DFT results

ordered In0.25Al0.75As(010) (space group Cm, monoclinic) (10.2 Å film) was studied in PBEsol+D3(BJ), where its calculated smallest direct gap equals 1.113 eV.
Within DFT (PBE), gallium(III) antimonide(100) (space group I-4m2, tetragonal) (16.6 Å film) is found to have a work function of 4.22 eV. Experiment gives GaSb (F-43m) a work function of 4 eV (single crystal, (100) face, p-type).
hexagonal zinc monosulfide(10-10) (13.3 Å film) was studied in DFT (PBEsol), where its ionization energy equals 6.04 eV. In experiments on ZnS (phase not stated), the ionisation energy is 7.5 eV (photothreshold).
Neutral P on the Ga site (next to 4 As) in ordered Ga0.75Al0.25P0.5As0.5 (space group P3m1, trigonal) (32-atom cell, from the pure elements) was studied in MACE-MPA-0 (machine-learned potential), where its formation energy equals 1.64 eV.
Within DFT (PBE), rock-salt NbC (space group Fm-3m) is found to have a density of states within about 0.2 eV of the Fermi level of 0.370 states/eV per atom and a mean Fermi velocity of 8.035 10⁵ m/s.
TiSeTe (space group P-6m2) was studied in r2SCAN meta-GGA, where its density of states within about 0.4 eV of the Fermi level equals 0.520 states/eV per atom.
Within DFT-LDA, a freestanding sheet of ordered Hf0.75Zr0.25Se2 (space group C2/m, monoclinic) (1 layer) is found to have an electron affinity of 5.30 eV.
The (001) surface of monoclinic ZrO2 (space group P21/c) (7.8 Å film) was studied in DFT-LDA, where its ionization energy equals 7.53 eV.
ordered PbS0.2Se0.4Te0.4(11-20) (space group R3m, rhombohedral) (4.4 Å film) was studied in DFT (PBEsol), where its mean distance to the nearest neighbour equals 2.820 Å, its distance between the film's outermost nuclei equals 2.425 Å and its shortest distance between two atoms equals 2.697 Å.
Sb substituting for Ta in ZrTaTe4 (space group P-3m1) (1 in 4) was studied in DFT (PBE), where its density of states within about 0.4 eV of the Fermi level equals 0.384 states/eV per atom.
Within DFT (PBEsol), Sr2Pd3Pt (space group R-3m) is found to have a formation energy of -0.67 eV per atom.
CoNiSi4(100) (space group P4/nmm, tetragonal) (3.8 Å film) was studied in DFT-LDA, where its work function equals 4.91 eV.
Within revPBE, a freestanding sheet of Nb2PdS6 (space group C2/m, monoclinic) (1 layer) is found to have a work function of 5.58 eV.
A freestanding sheet of dibismuth tritelluride was studied in PBE0@PBE, where its electron affinity equals 4.09 eV.
Within r2SCAN meta-GGA, N5NbTi4(100) (space group I4/m, tetragonal) (6.8 Å film) is found to have a work function of 2.92 eV.
A freestanding sheet of 2H-molybdenum(IV) telluride (space group P63/mmc, hexagonal) (1 layer) was studied in rev-vdW-DF2, where its electron effective mass equals 0.58 electron masses.
ordered PbS0.5Se0.5(11-20) (space group P3m1, trigonal) (7.6 Å film) was studied in DFT (PBE), where its ionization energy equals 4.67 eV.
The (100) surface of LaTeF (space group P4/nmm) (6.4 Å film) was studied in HSE06 hybrid DFT, where its calculated band gap equals 1.60 eV.
The (001) surface of Cu2Sb (space group P4/nmm) (12.3 Å film) was studied in PBE+D3(BJ) (remark: doubtful), where its density of states within about 0.2 eV of the Fermi level equals 0.402 states/eV per atom.
Within HSE06@PBE, a neutral Se vacancy defect in Cd3SeTe2 (space group P63mc, hexagonal) (36-atom cell) is found to have a calculated widest gap near the Fermi level of 1.123 eV and a calculated gap between filled and empty levels of 1.123 eV.
A neutral Mo vacancy in a sheet of WMoS4 (36-atom cell) was studied in HSE06 hybrid DFT, where its ionization energy equals 6.12 eV.
Within DFT (PBEsol), a neutral Sr vacancy (site 2 of 2) in Sr4MgZnN4 (space group Cmmm) (30-atom cell) (remark: doubtful: the moment doesn't fit the electron count, so bands are partly filled on this k-mesh) is found to have a net spin moment of the cell of 1.122 μB and a largest spin moment on one atom of 0.166 μB.
CoNiSi2(010) (space group Pmc21, orthorhombic) (5.7 Å film) was studied in r2SCAN meta-GGA, where its work function equals 4.32 eV.
In2NbO6V (space group R-3, rhombohedral) was studied in DFT-LDA, where its magnetic moment equals 0.13 μB per atom.